Computed values

r2SCAN meta-GGA gives the (110) surface of V2NbTa2C5 in I4/mmm (6.5 Å film) an E_surf of 1.45 J/m^2.

r²SCAN-L gives Ti-site vanadium in cubic Ti2Ir6B in #225 (1 in 8) an energy of substitution of 1.72 eV.

PET-MAD-S 1.6 (machine-learned potential) gives monoclinic TaV3B4 in #8 a volume per atom of 9.6 Å³ per atom.

DFT (PBEsol) gives monoclinic PtIn5 in #11 a volume per atom of 23.0 Å³ per atom.

BEEF-vdW gives orthorhombic BaAgCuSe2 in #67 a ΔH_f of -0.89 eV/atom.

SevenNet-l3i5 (machine-learned potential) gives a (10-10)-oriented hexagonal ZrV2 surface in #194 (13.4 Å film) an E_surf of 1.84 J/m^2.

optB88-vdW gives a neutral S vacancy (V_S) in monoclinic Mn2SCl2 in #12 (30-atom cell, from the pure elements) (remark: doubtful: it includes the strain energy of another functional's geometry) a defect formation energy of 4.31 eV.

DFT-LDA predicts that the (110) surface of TiCoNiZn in F-43m (10.2 Å film) has a work function of 4.72 eV.

r2SCAN meta-GGA gives a neutral native vanadium interstitial in trigonal RbMnVBr6 in #149 (27-atom cell) a maximum atomic displacement in the host lattice of 0.263 Å.

PBEsol+DMFT gives Ru substituting for Al in AlN in F-43m (12.5% Ru) a max. long-lived d moment (PM state) of 0.544 Bohr magnetons and a max. d-shell μ_inst of 1.456 Bohr magnetons.

rMS-RPBEl gives tetragonal Ti2NbRh3 in #123 a near-Fermi-level density of states (DOS, window half-width ≈ 0.2 eV) of 0.920 states/eV per atom.

r2SCAN meta-GGA gives Sc-site Mn (Mn_Sc) (site 2 of 5) in rhombohedral YSc5InN7 in #160 (1 in 15) a length of lattice vector a of 3.235 Å, a cell length c of 55.11 Å, an avg. dopant–NN distance (6 neighbors) of 2.251 Å and a relative variation of the volume per atom of -0.686 %.

HISS predicts that a (100)-oriented monoclinic Y4CoAg surface in #15 (8.1 Å film) (remark: doubtful: it includes the strain energy of another functional's geometry) has an E_surf of 1.01 J/m^2.

HISS gives trigonal ZrB2 in #164 a near-Fermi-level density of states (DOS, window half-width ≈ 0.4 eV) of 0.077 states/eV per atom.

WC predicts that Ba-site Y (Y_Ba) in hexagonal BaAuSb in #194 (1 in 8) (remark: doubtful) has a net μ_spin per cell of 0.311 Bohr magnetons and a maximum local spin moment of 0.088 Bohr magnetons.

PET-OMAD-S (machine-learned potential) gives triclinic Mg2CdHgTe2Se2 in #1 a ΔH_f of -0.66 eV/atom.

HSEsol+SOC predicts that the (100) surface of LaCoBN in P4/nmm (5.5 Å film) (remark: doubtful: it includes the strain energy of another functional's geometry) has an E_surf of 2.17 J/m^2.

WC predicts that a neutral Ga-on-Al antisite (Ga_Al) in tetragonal In2GaAl2N5 in #119 (50-atom cell, from the pure elements) (remark: doubtful: it includes the strain energy of another functional's geometry) has a defect formation energy of 1.80 eV.

HSE06 hybrid DFT gives a (100)-oriented tetragonal YFeIrSi2 surface in #119 (4.0 Å film) (remark: doubtful: it includes the strain energy of another functional's geometry) an E_surf of 1.51 J/m^2.

DFT-LDA gives Se-site Cl (Cl_Se) (next to 3 Cu and 1 Si) in orthorhombic Cu2SiSe3 in #44 (1 in 15) (remark: doubtful: it includes the strain energy of another functional's geometry) an energy of substitution of 0.27 eV.

AM05 predicts that a (100)-oriented film of Ca2Cu2Ga (about 8 Å thick, with Mg for the outermost Ca) has a work function of 3.87 eV.

r2SCAN meta-GGA predicts that cubic TiNb3 in #225 has a near-Fermi-level density of states (DOS, window half-width ≈ 0.2 eV) of 1.710 states/eV per atom and an average band velocity magnitude at E_F of 4.197 10⁵ m/s.

optPBE-vdW predicts that a (11-20)-oriented rhombohedral Ca2LuSbO6 surface in #148 (11.4 Å film) has a theoretical minimum vertical band gap of 2.436 eV.

HSE06 hybrid DFT gives Ni-site Co (Co_Ni) in trigonal Rh7Ni2 in #162 (1 in 6) an energy of substitution of -0.13 eV.